Calculated properties

trigonal H2 S1 Sr2 (P-3m1), under +4.5% shear between [1-100] and [0001]
functional: HSE06+BSE
median optical transition energy: 5.714 eV

tetragonal ordered W0.75Mo0.25O3 (I4mm), uniaxial strain ∥ [100]: -2.4%
functional: PBEsol
median optical transition energy: 4.562 eV
total energy per atom referenced to zero strain: 12.29 meV/atom
stress along the uniaxial loading direction (positive for tension): -11.55 GPa

Ga2SiSe (I-42d), +4.5% shear strain between [100] and [001]
functional: HLE16
median optical transition energy: 4.069 eV

trigonal Hf1 S4 Se2 Zr2 (P-3m1)
functional: LDA
median optical transition energy: 2.740 eV

hexagonal As4 N3 O6 Rb1 (P6/mmm), using the KAs4N3O6 cell parameters
functional: r2SCAN+D3(BJ)
median optical transition energy: 7.801 eV

rhombohedral Br1 Pb1 Sb1 Sr1 (R3m)
functional: r2SCAN+rVV10
median optical transition energy: 3.703 eV

tetragonal Hf1 Se4 Sn1 (P-42c)
functional: r2SCAN
median optical transition energy: 4.728 eV

orthorhombic Ag2 Ca1 S4 Si1 (Pmn21), -1.5% (001) biaxial strain
functional: PBEsol
median optical transition energy: 5.547 eV
total energy per atom referenced to zero strain: 2.243 meV/atom
mean in-plane stress (negative in compression): -1.015 GPa

NaZrPO5 (C2/c), +1.2% biaxial strain in the (001) plane
functional: HSE06+BSE
median optical transition energy: 8.939 eV

monoclinic Hg1 Mg2 O3 (P2/m)
functional: rSCAN
median optical transition energy: 5.966 eV

orthorhombic Al1 Ga1 O3 (Pnma)
functional: r2SCAN
median optical transition energy: 11.46 eV

ilmenite-type CaSnO3
functional: r2SCAN+rVV10
median optical transition energy: 9.615 eV

tetragonal Bi2 Ca5 O2 (P4/mmm), +1.2% (001) biaxial strain
functional: G0W0+BSE
median optical transition energy: 4.428 eV

trigonal Pt2 S4 Se2 Sn1 (P3m1)
functional: MS-PBEl
median optical transition energy: 3.165 eV

tetragonal In1 P1 Pd2 Zr2 (I-42d), (100) plane strained biaxially by +2.25%, remaining dimensions unchanged
functional: r2SCAN
median optical transition energy: 2.541 eV
total energy per atom referenced to zero strain: 17.25 meV/atom
mean in-plane stress (negative in compression): 5.887 GPa

2H-WTe2 (P63/mmc), under 1 GPa pressure
functional: TM
median optical transition energy: 3.405 eV